At the transition-state theory on r²SCAN+rVV10 level, the reaction [C2H3O2]* + Ru(EtCp)(dmpd) → dmpd* + [C2H3O2]Ru(EtCp) (Ru(EtCp)(dmpd) = (2,4-dimethylpentadienyl)(ethylcyclopentadienyl)ruthenium) at a full inhibitor layer of acetic acid (bound by AcOH + OH* → C2H3O2* + H2O; 0.7 per nm²) on methylated amorphous SiO<sub>2</sub> as a model for SiOCH, with 2.8 Si–CH<sub>3</sub> nm⁻² and 1.4 OH nm⁻² (1.45 nm² surface unit cell, gas-phase pressure of 10 Pa) (remark: not checked against measurements; a higher saddle may lie on the way; from a constrained structure, not a true saddle; one patch of a glass that a learned potential made; the slab may have a lower form; with estimated vibrations) shows a log10 of the net rate per site in s⁻¹, ignoring competing reactions (150 °C) of -42.6, a log10 of the net rate per site in s⁻¹, ignoring competing reactions (250 °C) of -34.8 and a log10 of the net rate per site in s⁻¹, ignoring competing reactions (350 °C) of -29.5. According to transition-state theory on HSE06-D3(BJ)//r²SCAN+rVV10, the reaction O-H* + MoO2Cl2 → O-MoO2Cl* + HCl at a full inhibitor layer of bis(dimethylamino)dimethylsilane (bound by SiMe2(NMe2)2 + H* → SiC4H12N* + C2H7N; 2.0 per nm²) on β-Si<sub>3</sub>N<sub>4</sub>(0001) slab carrying 6.0 OH and 6.0 NH surface groups per nm² (1.50 nm² surface unit cell, gas-phase pressure of 10 Pa) (remark: not checked against measurements; an unconfirmed saddle; the slab has a lower form; with estimated vibrations) has a log10 of the net rate per site in s⁻¹, ignoring competing reactions (250 °C) of -10.8, a log10 of the net rate per site in s⁻¹, ignoring competing reactions (400 °C) of -8.7 and a log10 of the net rate per site in s⁻¹, ignoring competing reactions (550 °C) of -7.4. According to transition-state theory on rev-vdW-DF2//r²SCAN+rVV10, the reaction Ru(dmbd)(CO)3 → C9H9O3Ru* + H* (by C-H scission; Ru(dmbd)(CO)3 = tricarbonyl(2,3-dimethylbutadiene)ruthenium) at a full inhibitor layer of (dimethylamino)trimethylsilane (bound by SiMe3(NMe2) → SiC5H14N* + ½ H2; 1.9 per nm²) on bare Ru(0001) surface (1.57 nm² surface unit cell, gas-phase pressure of 10 Pa) (remark: not checked against measurements; assumes that the H is carried off; the inhibitors move aside, over an unknown barrier; with estimated vibrations) has a log10 of the net rate per site in s⁻¹, ignoring competing reactions (150 °C) of -13.5, a log10 of the net rate per site in s⁻¹, ignoring competing reactions (250 °C) of -11.5 and a log10 of the net rate per site in s⁻¹, ignoring competing reactions (350 °C) of -10.1. According to transition-state theory on ωB97M-V//r²SCAN+rVV10, the reaction O-H* + AlMe2(OiPr) → O-AlMe(OiPr)* + CH4 (AlMe2(OiPr) = isopropoxodimethylaluminium) at a full inhibitor layer of (dimethylamino)trimethylsilane (bound by SiMe3(NMe2) + H* → SiC3H9* + C2H7N; 2.7 per nm²), less one molecule per cell, on a-Al<sub>2</sub>O<sub>3</sub> with a surface OH coverage of 7.2 per nm² (1.11 nm² surface unit cell, gas-phase pressure of 10 Pa) (remark: not checked against measurements; one patch of a glass that a learned potential made; the slab has a lower form; with estimated vibrations) has a log10 of the net rate per site in s⁻¹, ignoring competing reactions (150 °C) of 4.3, a log10 of the net rate per site in s⁻¹, ignoring competing reactions (250 °C) of 4.3 and a log10 of the net rate per site in s⁻¹, ignoring competing reactions (350 °C) of 4.3. According to transition-state theory on r²SCAN+rVV10, the reaction Mo(NtBu)2(NMe2)2 → Mo(NtBu)(NMe2)2* + NtBu* (Mo(NtBu)2(NMe2)2 = bis(tert-butylimido)bis(dimethylamido)molybdenum) at a full inhibitor layer of acetylacetone (enol) (bound by Hacac → C5H7O2* + ½ H2; 2.7 per nm²), less one molecule per cell, on bare W(110) (1.48 nm² cell, gas at 10 Pa) (remark: not checked against measurements; the inhibitors move aside, over an unknown barrier; the product can fall back, so it assumes a further step that takes 1 s; with estimated vibrations) has a log10 of the net rate per site in s⁻¹, ignoring competing reactions (150 °C) of -15.8, a log10 of the net rate per site in s⁻¹, ignoring competing reactions (250 °C) of -16.5 and a log10 of the net rate per site in s⁻¹, ignoring competing reactions (350 °C) of -17.0. According to transition-state theory on rev-vdW-DF2//r²SCAN+rVV10, the reaction CH3O3S* + H2O → MeSO3H + OH* at a full inhibitor layer of methanesulfonic acid (bound by MeSO3H + OH* → CH3SO3* + H2O; 4.2 per nm²) on amorphous HfO2 with 6.7 OH per nm² (1.19 nm² cell, gas at 10 Pa) (remark: r2SCAN+rVV10 missed its lab check on layers' densities and losses; a higher saddle may lie on the way; an upper limit; one patch of a glass that a learned potential made; the loss may only thin the layer) has a log10 of the net rate per site in s⁻¹, ignoring competing reactions (150 °C) of -18.8, a log10 of the net rate per site in s⁻¹, ignoring competing reactions (250 °C) of -15.0, a log10 of the net rate per site in s⁻¹, ignoring competing reactions (350 °C) of -12.4 and a log10 of the net rate per site in s⁻¹, ignoring competing reactions (450 °C) of -10.5.